At the r²SCAN level, LiAc3B2O8 (space group No. 164) shows an average Li Bader charge of 0.91 e, an average Ac Bader charge of 2.28 e, an average B Bader charge of 2.40 e and an average O Bader charge of -1.57 e.

According to r²SCAN, PdPtGe2 (space group No. 31) has an average Pd Bader charge of -0.30 e, an average Pt Bader charge of -0.70 e and an average Ge Bader charge of 0.50 e.

According to r²SCAN, K5Tl(CO3)Se3 (space group P-1) has an average K Bader charge of 0.83 e, an average Tl Bader charge of 0.66 e, an average C Bader charge of 2.30 e, an average O Bader charge of -1.35 e and an average Se Bader charge of -1.02 e.

According to r2SCAN+rVV10, ordered Cs0.5Na0.5TlBr4 (space group No. 82) has an average Cs Bader charge of 0.84 e, an average Na Bader charge of 0.91 e, an average Tl Bader charge of 1.12 e and an average Br Bader charge of -0.50 e.

At the r²SCAN level, Pd3CuGa4 (space group R3) shows an average Pd Bader charge of -0.60 e, an average Cu Bader charge of -0.07 e and an average Ga Bader charge of 0.46 e.

According to r²SCAN, RhGa2Sn (space group No. 63) has an average Rh Bader charge of -0.97 e, an average Ga Bader charge of 0.20 e and an average Sn Bader charge of 0.58 e.

According to r²SCAN, RuAl2 (space group I4/mmm) has an average Ru Bader charge of -3.25 e and an average Al Bader charge of 1.63 e.

At the r²SCAN level, Cu3Au4Ga2 (space group No. 12) shows an average Cu Bader charge of 0.26 e, an average Au Bader charge of -0.51 e and an average Ga Bader charge of 0.63 e.

At the r2SCAN+rVV10 level, Ac2Rh2I (space group No. 187) shows an average Ac Bader charge of 1.59 e, an average Rh Bader charge of -1.16 e and an average I Bader charge of -0.87 e.

According to r²SCAN, CaMnRhGe2 (space group I-4m2) has an average Ca Bader charge of 1.40 e, an average Mn Bader charge of 0.59 e, an average Rh Bader charge of -0.80 e and an average Ge Bader charge of -0.60 e.

At the r2SCAN+rVV10 level, Tl2TiI4Cl2 (space group No. 12) shows an average Tl Bader charge of 0.67 e, an average Ti Bader charge of 1.87 e, an average I Bader charge of -0.49 e and an average Cl Bader charge of -0.62 e.

According to r²SCAN, TiZnAl6 (space group No. 123) has an average Ti Bader charge of 0.89 e, an average Zn Bader charge of -0.41 e and an average Al Bader charge of -0.08 e.

At the r2SCAN+rVV10 level, KAlH4P4O14 (space group No. 2) shows an average K Bader charge of 0.90 e, an average Al Bader charge of 2.63 e, an average H Bader charge of 0.68 e, an average P Bader charge of 3.90 e and an average O Bader charge of -1.56 e.

According to r²SCAN, La4Pb3 (space group I-43d) has an average La Bader charge of 1.37 e and an average Pb Bader charge of -1.83 e.

According to r²SCAN, ordered Ba0.5Sr0.5Pt5 (space group No. 47) has an average Ba Bader charge of 1.36 e, an average Sr Bader charge of 1.48 e and an average Pt Bader charge of -0.28 e.

At the r²SCAN level, lithium ytterbium fluoride (LiYbF4) (space group No. 88) shows an average Li Bader charge of 0.92 e, an average Yb Bader charge of 2.35 e and an average F Bader charge of -0.82 e.